Compound; Case; Functional; Remark; Result
InP; substitutional silver on the indium site; hybrid DFT (HSE06); less sure for a partly filled d or f shell; "transition level above valence band (0/-1) 0.32 eV; transition level below conduction band (0/-1) 1.10 eV; transition level above valence band (-1/-2) 0.74 eV; transition level below conduction band (-1/-2) 0.68 eV"
breaking of the silicon–silicon bond in Si(SiH3)2(OH)-SiH3 (a molecular model of silicon) by the F⁻ anion with the NH4⁺ cation in water; microsolvated by 3 additional H2O, c(preassociated etchant) = 1 mol/L, associative path; LC-ωPBE-D3(BJ)/SMD//B3LYP-D4; this method missed its lab check; "Gibbs energy of the reactant complex relative to the separated reactants (25 °C) 20.1 kJ/mol; Gibbs energy of the first transition state relative to the separated reactants (Si-F forms, 25 °C) 57.3 kJ/mol; Gibbs energy of the first intermediate relative to the separated reactants (adduct, 25 °C) 40.7 kJ/mol; Gibbs energy of the second intermediate relative to the separated reactants (with the bond broken and a new group on the center, 25 °C) 87.9 kJ/mol; Gibbs energy of the product complex relative to the separated reactants (25 °C) -50.4 kJ/mol"
Sc–Mo pair (neutral atoms, isolated); lab energies for Mo on stationary Sc, classical scattering off the repulsive wall of the lowest electronic state found; scalar-relativistic r2SCAN; not checked against measurements; "nuclear stopping cross section (at 313 eV) 516 eV Å²; nuclear stopping cross section (at 940 eV) 981 eV Å²; nuclear stopping cross section (at 3134 eV) 1790 eV Å²; nuclear stopping cross section (at 9403 eV) 2660 eV Å²"
[PtCl3(OH)2(H2O)]⁻ dissolved in water; octahedral, S = 0; B3LYP-D4/C-PCM with no outer waters; a species may have a lower form; "O-H bond length of the most positive H 0.976 Å; zero-point energy 148.1 kJ/mol; coordination number of Pt 6"